First-principles data

ScAlTa₂O₈ (#10)
functional: RS-DDH
calculated smallest direct gap: 4.328 eV

ZrSi₅N₈ (#166), lattice fixed to that of ZrGe₅N₈
functional: MS1
calculated smallest direct gap: 1.439 eV

InGaAl₄P₂Bi₄ (#8)
functional: HSE06 hybrid DFT
calculated smallest direct gap: 0.302 eV
directional harmonic mean hole mass ⟨1/m_h*⟩⁻¹: 0.057 m_0

cotunnite-type SrH₂
functional: DD-PBE0
calculated smallest direct gap: 5.541 eV

corundum-type Ga₂O₃, +4.5% uniaxial deformation along [11̄00], cell otherwise fixed
functional: HSE06 hybrid DFT
calculated smallest direct gap: 4.198 eV
lab value: unstrained Ga2O3 (α (corundum), R-3c): smallest direct gap 5.3 eV

RbSnH (#11)
functional: PBEsol+SOC
calculated smallest direct gap: 0.506 eV

Sc₃Ga₂Al₂N₇ (#166), lattice fixed to that of Sc₃In₂Al₂N₇
functional: optB88-vdW
calculated smallest direct gap: 1.100 eV

MgSnO₃ (#63)
functional: HSE06 hybrid DFT
calculated smallest direct gap: 3.913 eV

Mg₃STe₂ (#164)
functional: DFT (PBEsol)
calculated smallest direct gap: 1.173 eV

theta-Al₂O₃, -1.5% uniaxial deformation along [010], cell otherwise fixed
functional: r2SCAN meta-GGA
calculated smallest direct gap: 6.028 eV
lab value: unstrained Al2O3 (α, R-3c): band gap 8.8 eV (direct)

Sr₂AuBiO₆ (#12), (010) biaxial strain, ε = +0.8%
functional: r2SCAN meta-GGA
calculated smallest direct gap: 1.929 eV

2H-SiC (P63mc), +0.8% uniaxial strain along [1-100]
functional: B1WC
calculated smallest direct gap: 4.986 eV
lab value: unstrained SiC (cubic, F-43m): smallest direct gap 6.0 eV (300 K)

TiAs2O6F2 (P-3)
functional: HSE06+D3(BJ)
calculated smallest direct gap: 5.195 eV

Ba₂AlSbO₆ (#225)
functional: HSE06 hybrid DFT
calculated smallest direct gap: 3.426 eV
VRH shear modulus G: 101.3 GPa
VRH-averaged elastic modulus E: 252.6 GPa
elastic constant C11: 246.4 GPa
elastic constant C12: 126.0 GPa
elastic constant C44: 143.6 GPa

Bi₃AsS₂Se₄ (#8)
functional: HSE06+D3(BJ)
calculated smallest direct gap: 0.577 eV
directional harmonic mean hole mass ⟨1/m_h*⟩⁻¹: 0.287 m_0

Mg₄SnSe₂Te₃ (#160), (0001) biaxial strain, ε = -1%
functional: r²SCAN+rVV10
calculated smallest direct gap: 1.582 eV